When interstitial Mn in Ga7AlAs8 (space group F-43m) (an ordered alloy) is calculated with DD-RSH-CAM, the dNN(Mn–As) at q = +2 is 2.54 angstrom and the dNN(Mn–As) at q = +1 is 2.51 angstrom.